First-principles data

| Formula | Symmetry | System | Theory | Remark | Result |
|---|---|---|---|---|---|
| orthorhombic thallic fluoride(0 1 0) surface | Pnma | 7.1 Å film | vdW-DF-cx | - | valence band maximum below the vacuum level 9.53 eV |
| monoclinic HfTi₂SiO₈ | P2 | nitrogen substituting for oxygen (NO) (next to 1 Si), 1 in 16 | PBEsol | - | total spin magnetic moment of the cell 1 μB; maximum spin magnetic moment on a single atom 0.599 μB |
| tetragonal Sc₄Rh₅In | P4/mmm | - | HSE06 | - | theoretical highest occupied to lowest unoccupied eigenvalue gap 0.000 eV |
| rhombohedral Ba₂Pt₆GaGe | R3̄m | neutral platinum-site vacancy (VPt), 30-atom cell, from the pure elements | r²SCAN | - | E_form 1.04 eV |
| orthorhombic Pd₆CuAl₂(1 0 0) surface | Fmmm | 8.0 Å film | BLYP | - | electronic density of states near the Fermi level (within about 0.2 eV) 0.305 states/eV per atom |
| TiCu2Al | Fm-3m | Ge substituting for Al, 1 in 8 | PET-OMAD-S (machine-learned potential) | - | substitution energy E_sub 0.68 eV |
| Ti₆SnSb₂ | - | (101̄0) slab, about 12 Å thick (on the ordered crystal's own axes), with Hf for the outermost Ti | r²SCAN | doubtful: the cells may be in different spin or electronic states, so their differences needn't come from the stated change | magnetic moment per atom 0.25 Bohr magnetons per atom |
| trigonal ordered HfS₀.₂Se₁.₈ | P3m1 | neutral oxygen interstitial (Oᵢ), 45-atom cell, from the pure elements | r2SCAN+D3(BJ) | doubtful | E_form -1.60 eV |
| GaBNP | C2/m | sheet, 1 layer | HISS+SOC | - | electron affinity (EA) 3.58 eV |
| Nb3In | Pm-3n | Ga substituting for Nb, 1 in 24 | PBEsol | - | electronic density of states near the Fermi level (within about 0.4 eV) 1.080 states/eV per atom |
| triclinic SiSTe | P1̄ | lead substituting for silicon (PbSi), 1 in 12 | vdW-DF-cx | doubtful: it includes the strain energy of another functional's geometry | substitution energy E_sub 0.88 eV |
| tetragonal La₄Pt | I4/m | neutral platinum-site vacancy (VPt), 25-atom cell | r2SCAN+SOC | - | electronic density of states near the Fermi level (within about 0.4 eV) 1.310 states/eV per atom |
| tetragonal Pt₂CuAl | I4/mmm | tin substituting for aluminum (SnAl), 1 in 8 | AM05 | doubtful: it includes the strain energy of another functional's geometry | substitution energy E_sub 1.46 eV |
| hexagonal Cr₄AuGaC₂ | P6̄m2 | neutral carbon-site vacancy (VC), 32-atom cell | r²SCAN | - | electronic density of states near the Fermi level (within about 0.4 eV) 0.781 states/eV per atom |
| Hf4FeIr3 | I4/mmm | neutral Fe-on-Hf antisite, 32-atom cell | r²SCAN | - | electronic density of states near the Fermi level (within about 0.4 eV) 0.573 states/eV per atom; spin polarization P close to the Fermi level 9.14 %; total spin magnetic moment of the cell 11.37 μB; maximum spin magnetic moment on a single atom 3.430 μB |
| W6Mo | Fmmm | (001) surface, 15.6 Å film | r²SCAN | - | average nearest-neighbor distance 2.703 Å; film thickness t from the outermost nuclear positions 13.27 Å; shortest nearest-neighbor distance 2.680 Å |